{"compound": "Sb4N5", "space_group": "I4/m", "method": "GGA-PBE", "volume [A^3/atom]": 15.4}
{"compound": "Ru7Ir3", "space_group": "P-6m2", "method": "r²SCAN", "mean density of states in a window of roughly ±0.2 eV centred on EF [states/eV per atom]": 0.840}
{"compound": "La3TaO7", "space_group": "Cmmm", "method": "GGA-PBE", "remark": "doubtful", "electron effective mass m* [m₀]": 0.89}
{"compound": "MnO2", "space_group": "P42nm", "system": "-3% biaxial strain in the (001) plane", "method": "GGA-PBE", "net magnetization [Bohr magnetons per atom]": 0.00}